crystal; system; method; remark; standard deviation of per-atom Ga 1s binding-energy shifts in the initial-state approximation [eV]; lowest initial-state Ga 1s BE shift relative to the site average [eV]; maximum ΔE_B(Ga 1s) (initial-state, relative to the atoms' mean) [eV]
non-crystalline In-Ga oxide of metal composition In:Ga = 1:1; 36 Ga atoms, defect-free, quenched sample 6; DFT-r2SCAN; "not checked against measurements; a learned potential made the glass"; 0.21; -0.49; 0.39
amorphous In-Ga-Zn oxide (In:Ga:Zn = 1:3:2); 36 Ga atoms, defect-free, quenched sample 6; DFT-r2SCAN; "not checked against measurements; a learned potential made the glass"; 0.18; -0.49; 0.41